First-principles data

Q: What does PBEsol on HSE06 geometries give for Sc on Hf's site next to interstitial Li in monoclinic HfO2 (P21/c) (charge +1, spin 1/2, about C1 symmetry, nucleus: O with 1 Li at 2.07 Å, 2 Hf at 2.08 to 2.16 Å and 1 Sc at 2.10 Å, 2.62 Å from the atom with the most spin)?
A: The Fermi contact hyperfine coupling a_iso of ¹⁷O is -9.30 MHz, the electron–nuclear dipolar coupling constant T for ¹⁷O (A∥ = A_iso + 2T) is -17.1 MHz, the nuclear quadrupole coupling constant of ¹⁷O is -2.25 MHz and the Voronoi spin population of the atom is 0.112 electrons.